Zr2Ir3Cd2 in R-3m, #166, -1.2% [1-100] uniaxial strain by PET-OMat-S (machine-learned potential) → elastic strain energy 1.205 meV/atom, uniaxial stress (+ tensile, − compressive) -1.686 GPa
Ti2WNi in Fm-3m by r2SCAN meta-GGA → density ρ 9.678 g cm⁻³, average distance from each atom to its closest neighbor 2.661 angstrom, a 6.146 angstrom, average Ni-site bond length (8 nearest neighbors) 2.661 angstrom
Fe3N in P6322 by PBEsol+SOC → net spin moment 1.44 μB/atom; vs lab value: saturation moment per atom 1.51 μB (average per Fe atom)
BeHg2STe2 in P63mc, #186 by PET-OMat-S+D3(BJ) (machine-learned potential) → average volume per atom 27.2 Å³/atom
KTiF2BrCl in I4/mmm by BLYP → net spin moment 0.17 μB/atom
In3Au3AlAs7 in R3m by MACE-MPA-0 (machine-learned potential) → lowest optical phonon frequency at Γ (imaginary shown as negative) 15.85 cm^-1
BaLaCd2Sn2 in P-3m1, #164 by DFT (PBEsol) → bulk resistivity at room temperature 86.0 μΩ cm
zinc-blende beryllium telluride by r2SCAN meta-GGA → mean κ_lat (T = 300 K) 78.79 W m⁻¹ K⁻¹, mean κ_lat of the monoisotopic crystal at T = 300 K 159.1 W m⁻¹ K⁻¹